{"formula": "Al₅AgTi₄", "sg": "P4/mmm", "case": "+2.4% uniaxial strain along [001]", "xc": "EAM (force field)", "strain-induced change in total energy [meV/atom]": 1.096, "axial stress under uniaxial loading (tensile positive) [GPa]": 0.792}
{"formula": "ordered K₀.₅Na₀.₅TlCl₄", "sg": "I-4", "case": "-1% uniaxial strain along [100]", "xc": "PBEsol", "strain-induced change in total energy [meV/atom]": 0.173, "axial stress under uniaxial loading (tensile positive) [GPa]": -0.162}
{"formula": "ordered Cd₀.₅Mg₀.₃₇₅Zn₀.₁₂₅S₀.₂₅Te₀.₇₅", "sg": "Cm", "case": "+4.5% shear strain between [010] and [100]", "xc": "PET-OMAD-S (machine-learned potential)", "strain-induced change in total energy [meV/atom]": 2.296, "σ_shear [GPa]": 0.522}
{"formula": "Pt5PbP", "sg": "P4/mmm", "case": "+1.2% biaxial strain in the (110) plane", "xc": "PET-OMat-S (machine-learned potential)", "strain-induced change in total energy [meV/atom]": 4.333, "mean in-plane stress (negative in compression) [GPa]": 3.374}
{"formula": "TiW₂S₅Te", "sg": "Cm", "case": "-1% biaxial strain in the (001) plane", "xc": "PET-OMat-S+D3(BJ) (machine-learned potential)", "strain-induced change in total energy [meV/atom]": 1.399, "mean in-plane stress (negative in compression) [GPa]": -1.209}
{"formula": "GaZnCuIr", "sg": "I-4m2", "case": "-1.2% biaxial strain in the (001) plane", "xc": "PET-OMat-S (machine-learned potential)", "strain-induced change in total energy [meV/atom]": 1.817, "mean in-plane stress (negative in compression) [GPa]": -1.842}
{"formula": "LaAuGa6", "sg": "P4/mmm", "case": "+3% biaxial strain in the (001) plane, other dimensions held", "xc": "PET-OMAD-S (machine-learned potential)", "strain-induced change in total energy [meV/atom]": 15.25, "mean in-plane stress (negative in compression) [GPa]": 3.873}
{"formula": "ordered SnSe₀.₅Te₀.₅", "sg": "Cm", "case": "+1% uniaxial strain along [100], other dimensions held", "xc": "rev-vdW-DF2", "strain-induced change in total energy [meV/atom]": 0.461, "axial stress under uniaxial loading (tensile positive) [GPa]": 0.519}
{"formula": "Zn₂MnSrBaAs₂O₂", "sg": "I4mm", "case": "+1% biaxial strain in the (001) plane, other dimensions held", "xc": "MACE-MPA-0 (machine-learned potential)", "strain-induced change in total energy [meV/atom]": 1.940, "mean in-plane stress (negative in compression) [GPa]": 1.611}
{"formula": "monoclinic barium bismuth oxide", "sg": "C2/m", "case": "-1.5% biaxial strain in the (001) plane", "xc": "PET-OMAD-S (machine-learned potential)", "strain-induced change in total energy [meV/atom]": 3.645, "mean in-plane stress (negative in compression) [GPa]": -2.406}
{"formula": "ordered AgCl₀.₅I₀.₅", "sg": "P3m1", "case": "+1.5% uniaxial strain along [11-20]", "xc": "PBEsol", "strain-induced change in total energy [meV/atom]": 0.293, "axial stress under uniaxial loading (tensile positive) [GPa]": 0.235}
{"formula": "FePt4Ni4", "sg": "I4/mmm", "case": "-0.8% uniaxial strain along [100]", "xc": "EAM (force field)", "strain-induced change in total energy [meV/atom]": 0.422, "axial stress under uniaxial loading (tensile positive) [GPa]": -1.419}
{"formula": "Ni₂Fe₃Mn₂", "sg": "I4mm", "case": "-3% biaxial strain in the (110) plane", "xc": "MEAM (force field)", "strain-induced change in total energy [meV/atom]": 10.80, "mean in-plane stress (negative in compression) [GPa]": -5.364}
{"formula": "Sn₂Ru₃Nb₂", "sg": "R3m", "case": "+2.25% shear strain between [1-100] and [11-20]", "xc": "PET-OMAD-S (machine-learned potential)", "strain-induced change in total energy [meV/atom]": 2.222, "σ_shear [GPa]": 1.814}
{"formula": "strontium zirconium oxide (SrZrO₃)", "sg": "Pnma", "case": "+3% biaxial strain in the (100) plane", "xc": "rigid-ion Morse (force field)", "strain-induced change in total energy [meV/atom]": 20.01, "mean in-plane stress (negative in compression) [GPa]": 7.322}
{"formula": "Cu4O3", "sg": "I41/amd", "case": "-0.75% uniaxial strain along [100]", "xc": "MACE-MPA-0 (machine-learned potential)", "strain-induced change in total energy [meV/atom]": 0.188, "axial stress under uniaxial loading (tensile positive) [GPa]": -0.650}